Simulation summary

With DFT-r2SCAN, we obtain for the (403̄) surface of monoclinic ScZr₄Co₂Ni₃Sn₅ (No. 5) a surface energy per unit area of 1.66 J m-2.
Calculations on the (110) surface of tetragonal NiCu₂Be₂ (No. 139) (spin polarisation off) with DFT-r2SCAN yield a surface energy per unit area of 2.06 J m-2.
Calculations on the (110) surface of cubic Ti₁₆WRu₁₅ (No. 225) with DFT-r2SCAN yield a surface energy per unit area of 2.86 J m-2.
Calculations on the (10-10) surface of CaTe (P63/mmc) with DFT-r2SCAN yield a surface energy per unit area of 0.54 J m-2.